Simulation summary

Crystal	Space group	Case	Functional	Computed electronic band gap [eV]	experiment
Al5As3PSb	Imm2	Imm2 atomic arrangement with 20% mixed pairs	HSE06	1.70	-
InPtU	P-62m	-	r2SCAN	0.00	-
Ca4O5Zn	I4	+1.5% (001) biaxial strain	HSE06	4.59	-
F8Na3Ta	C2/c	-2% (100) biaxial strain	HSE06	7.18	-
Ta2SiGe	Pmmm	-	PBEsol	0.00	-
NPuTe	P4/nmm	-	PBEsol	0.00	-
Mg4SSe2Te	Ama2	-	WC	1.67	-
CsCl-type SeSr	Pm-3m	-	DD-RSH-CAM	2.42	SeSr (NaCl type, Fm-3m): optical gap = 3.73 eV (300 K, absorption edge)